First-principles data

A Si atom (bonded to 4 N at 1.66 to 1.86 Å; 3.1 Å from the defect's centre; 3.2 Å into the amorphous Si3N4 from the interface at the metal face (0001) of Al0.25Ga0.75N) at an N vacancy (charge +3; 5.3 Å into the amorphous Si3N4 from the interface at the N face (000-1) of Al0.25Ga0.75N) in a stack of Si3N4 on the polar faces of Al0.25Ga0.75N was studied in r2SCAN ΔSCF on HSE06 geometries (remark: atoms' shifts narrowly missed their lab check; one small model of the interface; includes a wider rearrangement of the stack; atoms move off their sites; the frozen core made Si's shifts 12% too large in test molecules), where its Si 2p BE shift (reference: mean peak position inside the amorphous Si3N4, defect absent) equals 1.50 eV.

A Si atom (bonded to 2 O at 1.63 to 1.70 Å and 2 N at 1.64 to 1.76 Å; bonded to the added N; 2.1 Å into the amorphous SiO2 from the electrode's outer plane) at N on O's site (1.9 Å into the amorphous SiO2 from the electrode's outer plane) in a stack of metal-insulator-metal stack (amorphous SiO2, TiN(001) electrodes, O excess of 1.7 atoms/nm²) was studied in r2SCAN ΔSCF (remark: atoms' shifts narrowly missed their lab check; one small model of the interface; the shift's zero is unsure by a few tenths of an eV; the frozen core made Si's shifts 12% too large in test molecules), where its Si 2p XPS peak shift toward higher binding energy relative to the mean line of defect-free a-SiO2 at 3–5.5 Å from the metal equals -1.55 eV.

A Si atom (bonded to 1 F at 1.59 Å, 1 O at 1.64 Å and 2 Si at 2.34 Å; bonded to the added F; 0.5 Å into the Si from the Si/SiO2 interface at the channel's upper face) at a Si dangling bond (backed by two Si and one O) with added F (charge 0; 0.2 Å into the amorphous SiO2 from the Si/SiO2 interface at the channel's upper face) in a stack of HfO2/nitrided SiO2 on Si(001) was studied in HSE06 ΔSCF (remark: atoms' shifts narrowly missed their lab check; one small model of the interface; the frozen core made Si's shifts 12% too large in test molecules), where its ΔEB(Si 2p) relative to the same atom in the defect-free system equals 0.87 eV.

A Si atom (bonded to 1 H at 1.45 Å and 3 O at 1.63 to 1.64 Å; bonded to the added H; 0.2 Å into the amorphous SiO2 from the interface) at interstitial H (charge -1; 0.4 Å into the amorphous SiO2 from the interface) in a stack of amorphous SiO2 with an amorphous HfO2 overlayer was studied in PBEsol ΔSCF on HSE06 geometries (remark: atoms' shifts narrowly missed their lab check; one small model of the interface; includes a wider rearrangement of the stack; the frozen core made Si's shifts 12% too large in test molecules), where its ΔEB(Si 2p) relative to the same atom in the defect-free system equals -0.86 eV, its Si 2p core-level shift in the initial-state approximation, with respect to the same atom in the absence of the defect equals -0.88 eV and its Si 2p ΔBE, final-state part (with defect minus without, same atom) equals 0.02 eV.